Calculated properties

monoclinic HfO2(010) film with Mo(110) top and bottom electrodes and 5.6 × 10¹⁴ cm⁻² of extra oxygen, mean line of the regular Hf atoms 3 to 5.5 Å from the metal in the monoclinic HfO2(010) in a stack | r2SCAN ΔSCF (remark: one small model of the interface; the oxide's binding energies are probably too high) | difference of the Hf 4f binding energy from that of gaseous HfF4 (the solid's counted from the Fermi level, and the gas's from the vacuum level) -8.36 eV
SiF* + H* → HF* + Si* step on the Si-terminated (111) facet of NiSi2 | harmonic transition-state theory on r2SCAN+rVV10//rev-vdW-DF2 (remark: the same calculation in rev-vdW-DF2 missed its lab check on barriers) | log10 of the forward rate constant in s⁻¹ (200 °C, per site at unit coverages) -8.2 | log10 of the forward rate constant in s⁻¹ (300 °C, per site at unit coverages) -4.5 | log10 of the forward rate constant in s⁻¹ (400 °C, per site at unit coverages) -1.9 | log10 of the backward rate constant in s⁻¹ (300 °C, per site at unit coverages) 5.3
monolayer MoS2, after adsorbing 5.7 F per nm², 1.40 nm² cell | r2SCAN+rVV10 (remark: a rebuilt layer, which a real surface needn't reach; its electronic state is in doubt) | mean Bader charge (added F bonded to 1 Mo) -0.58 e | mean F-Mo bond length (added F bonded to 1 Mo) 1.855 Å
β-Si3N4(0001) with 6.0 OH/nm² and 6.0 NH/nm², reaction O-H* + Ru(PhEt)(Et-chd) → O-Ru(PhEt)(Et-chd·H)* (Ru(PhEt)(Et-chd) = (1-ethyl-1,4-cyclohexadiene)(ethylbenzene)ruthenium), 1.50 nm² cell | r2SCAN+rVV10 (remark: this method missed its lab check on barriers; a lower path may exist; the slab has a lower form) | activation barrier (from the adsorbed state) 1.02 eV | transition-state energy (relative to the separated reactants) 0.11 eV
gas-phase dissociative ionization e⁻ + SnMe3(OH) → SnMe2(OH)⁺ + CH3 + 2 e⁻ | PBE0-D3(BJ)//ωB97X-D3(BJ) (remark: not checked against measurements) | thermochemical threshold energy at 0 K 9.43 eV
an SnS-type monolayer of SnSe, at -4% biaxial strain, relaxed from a polar start | DFT (LDA) (remark: not checked against measurements; it has no polar well) | valence band maximum relative to the vacuum above -4.406 eV | conduction band minimum relative to the vacuum above -3.514 eV
RhAl (Pm-3m), Ge on Al's site at the antiphase boundary on (110), with a shift of 1/2[1-11], after sliding sideways from the ideal structure | RPBE on r2SCAN geometries (remark: not checked against measurements) | segregation energy (on the site nearest the fault plane, negative if bound) -0.864 eV
vitreous GeS2, reaction S-S + HF → S-F + H-S of one molecule with one S-S bond, mean over 3 typical bonds | PBE0-D3(BJ) on r2SCAN+rVV10 geometries (remark: the same calculation in r2SCAN+rVV10 missed its lab check on reaction energies; a learned potential made the glass; many such bonds gave no path) | reaction energy (from the free gas and the empty glass, negative if favourable) 1.26 eV
the third transition state in the aqueous cleavage of the Si-Si bond of Si(SiH3)(OH)2-SiH3 (a cluster model of silicon) by water (helped by F⁻), 3 further explicit waters, etchant at 1 mol/L, associative path; at this point: 2 H transfers | B3LYP-D4/C-PCM | Si-Si distance (bond to the leaving group) 4.167 Å | magnitude of the imaginary frequency 943 cm-1
gas-phase dissociative electron attachment e⁻ + Si(O)HMe → SiHMe + O⁻ | r2SCAN-D4//ωB97X-D3(BJ) (remark: not checked against measurements) | thermochemical threshold energy at 0 K 5.14 eV
a-InGaO (In:Ga = 1:2), O atom (bonded to 3 Ga; 3.04 Å from the defect) at an O vacancy (charge +2; the missing O was bonded to 1 In and 2 Ga; nearest metals Ga at 1.7 Å, Ga at 1.9 Å, In at 2.2 Å, In at 3.2 Å and Ga at 3.5 Å) | HSE06 on r2SCAN geometries (remark: such values missed their lab check; a learned potential made the glass) | quadrupole coupling C_Q of ¹⁷O 5.84 MHz
monoclinic gallium oxide, iron–hydrogen complex (Fe_Ga–H_i), charge +1, spin 5/2, on the Ga site with 6 O at a mean 2.00 Å, about Cs symmetry, nucleus: O with 3 Ga at 1.87 to 2.10 Å and 1 Fe at 1.97 Å, 1.97 Å from the atom with the most spin | hybrid DFT (HSE06) | net p spin on the atom (in its PAW sphere) 0.099 electrons
(100) facet of HfF4, reaction Hf* + 4 F* + 2 Al(CH3)3(g) → Hf vacancy + HfF2(CH3)2(g) + 2 AlF(CH3)2(g) at a top Hf atom (originally bonded to 6 F), 1.52 nm² cell | HSE06-D3(BJ)//r2SCAN+rVV10 (remark: r2SCAN+rVV10 missed its lab check on which materials etch) | overall reaction energy per atom removed 3.60 eV
gaseous RuO4, name: ruthenium tetroxide | binary-encounter-Bethe (BEB) theory on Hartree-Fock orbitals with an ωB97M-V threshold (remark: not checked against measurements; its ionization threshold is unsure; Hartree-Fock's electronic state may differ from DFT's) | electron-impact ionization rate coefficient (Maxwellian electrons, kT = 2 eV) 5.4e-17 m³/s | electron-impact ionization rate coefficient (Maxwellian electrons, kT = 3 eV) 6.7e-16 m³/s | electron-impact ionization rate coefficient (Maxwellian electrons, kT = 5 eV) 6.1e-15 m³/s | electron-impact ionization rate coefficient (Maxwellian electrons, kT = 10 eV) 4.1e-14 m³/s
Cu2TiAl (Fm-3m), averaged over orientations, single crystal with fully diffuse surfaces | RPBE + a Boltzmann size-effect model (remark: not checked against measurements; its bulk resistivity comes from a calculation that missed its lab check) | square-wire resistivity at 295 K (5 nm wide) 40.3 μΩ cm | square-wire resistivity at 295 K (10 nm wide) 28.1 μΩ cm | square-wire resistivity at 295 K (20 nm wide) 22.1 μΩ cm | square-wire resistivity at 295 K (50 nm wide) 18.9 μΩ cm
bare W(110), ordered monolayer of the alkyne C14H26 (R-C≡CH → RCC* + ½ H2, R = dodecyl), 3.54 molecules per nm², 1 per cell | optB88-vdW on rev-vdW-DF2 geometries (remark: this kind of calculation missed its lab check; such changes were mostly too negative; noisy by about 0.05 eV) | change in work function on coating -0.98 eV